{"compound": "tetragonal NiIrCu6", "space_group": "P4/mmm", "method": "LAK", "mean density of states in a window of roughly ±0.2 eV centred on E_F [states/eV per atom]": 0.685}